[DD-r²SCANH with spin-orbit coupling] Lu₂Be₂SiO₇ (space group P-42₁m, No. 113): DD-r2SCANH minimum direct gap minus fundamental gap = 0.00 eV
[G₀W₀@r²SCAN] Si₁₅O₈N₁₄ (space group Cmc2₁, No. 36), start: r²SCAN: lowest direct QP gap from one-shot GW starting from r2SCAN = 2.19 eV, Eg,dir − Eg (G0W0 on r2SCAN) = 0.12 eV
[DFT-HSE06] HfZrN2IBr (space group Pm): calculated bandgap = 2.78 eV
[DFT-HSE06] Cu₂Ga₂Si₃P₄S₄ (space group P-4, No. 81): atomic volume = 19.1 Å^3/atom
[r²SCAN+rVV10] YInTe₂ (space group P6₃/mmc, No. 194): density ρ = 5.71 g/cm³, cohesion energy = 4.14 eV/atom
[DFT-r2SCAN] Ti₅C₄Bi (space group R-3m, No. 166): atomic volume = 12.5 Å^3/atom
[DFT-r2SCAN] Hf2N (space group P-3m1): atomic volume = 15.5 Å^3/atom
[r²SCAN+rVV10] CsH (space group Pm-3m, No. 221): formation enthalpy = -0.30 eV/atom; vs measured: CsH (Fm-3m): formation enthalpy -54.18 kJ/mol (298 K)
[r²SCAN+U+rVV10] Sr₂CuO₂I₂ (space group I4/mmm, No. 139): shear elastic modulus = 25 GPa, E = 61 GPa
[DFT-r2SCAN] Ba₂AlNbO₆ (110) (space group Pmc2₁, No. 26) (remark: perhaps lowered by a distortion): specific surface energy = 0.80 J/m2
[r²SCAN+U] SrNiSi₂O₆ (space group C2/c, No. 15): site magnetic moment (max.) = 1.73 Bohr magnetons, Js = 0.00 T, FM stabilisation energy against the most favourable competing order = -2 meV per magnetic atom
[DFT-HSE06] Mg₁₇AlTe₁₈ (space group P2/m, No. 10): calculated band-gap energy (incl. SOC) = 2.74 eV